Calculated properties

According to DD-PBE0 on HSE06 geometries, C on O's site next to Si on Al's site in alpha-Al2O3 (R-3c) (charge 0, spin 1/2, about C1 symmetry, nucleus: Al with 5 O at 1.86 to 2.04 Å and 1 C at 2.00 Å, 2.0 Å from the atom with the most spin) (remark: the isotropic part lacks core polarization) has a ²⁷Al Fermi contact coupling A_iso of 32.9 MHz and a ²⁷Al anisotropic hyperfine constant b (A∥ = a + 2b) of 5.14 MHz. At the LAK on r2SCAN geometries level, Ge (Fd-3m) with Be on 0.781% of the Ge sites (3.4×10²⁰ cm⁻³) (periodic array of neutral dopants, at the undoped r2SCAN lattice, no spin-orbit coupling, conduction band edge taken at L) (remark: the same calculation in HSE06 missed its lab check) shows a blue shift of the absorption edge of 0.531 eV, an optical (conductivity) effective mass of holes of 0.300 m_e and an unscreened free-carrier plasma energy of 1.77 eV.